Simulation summary

Formula & Case & Theory & Remark & Initial-state contribution to the Zn 1s binding energy shift from the average over Zn atoms in the defect-free film [eV] & Zn 1s BE shift (initial state only, same atom, defective minus pristine) [eV] \\
\hline
low-density amorphous structure of InGaZnO$_{4}$ at 5.24 grams per cubic centimetre & Zn atom (bonded to 3 O and 1 H; to 4 O without the defect; 1.75 Å from the defect) at interstitial H (charge -1; as H on metal; nearest metals Ga at 1.6 Å, Zn at 1.7 Å, In at 3.3 Å, Ga at 3.4 Å and In at 3.4 Å) & DFT (r2SCAN) & not checked against measurements; a learned potential made the glass; usually not the lowest form at this charge; without the cell's charged background, about 0.2 eV higher per unit of positive charge; with the core hole its sign may differ & 0.57 & 0.52 \\